Calculated properties

* diffusion of In along the Σ11 (113)[1-10] symmetric tilt GB in fcc Cu: r2SCAN meta-GGA (remark: this method missed its lab check) migration energy of the In–vacancy pair on Cu sites along [1-10] 0.85 eV, migration energy of the In–vacancy pair on Cu sites along [33-2] 1.21 eV